Task: estimate the WC result for orthorhombic ScGe (Cmcm, No. 63).
Answer: density of states within about 0.2 eV of the Fermi level 0.504 states/eV per atom and mean Fermi velocity 4.474 10⁵ m/s